Zr2TiGeO8 (Pmmm) by optPBE-vdW (remark: doubtful: the cell and its end members may not have kept one structure) => mixing energy relative to Zr3GeO8 and Ti3GeO8 in the Pmmm structure 41.51 meV per atom
ZrTi2GeO8 (No. 47) by GGA-PBEsol (remark: doubtful: the cell and its end members may not have kept one structure) => mixing energy relative to Zr3GeO8 and Ti3GeO8 in the Pmmm structure 36.91 meV per atom